Na2NiPbO4 [P2/m], oxygen-site fluorine (next to 3 Na, 2 Ni and 1 Pb), 12.5% F-doped
functional: HSEsol
calculated HOMO-LUMO gap: 0.000 eV
net spin magnetisation per cell: 4.924 Bohr magnetons
highest spin magnetic moment among all atomic sites: 1.703 Bohr magnetons

Ti3NbAl2C2 [P3m1], neutral antisite niobium on the titanium sublattice (site 3 of 3), 32-atom host supercell
functional: DFT-r2SCAN
electronic DOS in a window of about ±0.4 eV centered on the Fermi energy: 0.332 states/eV per atom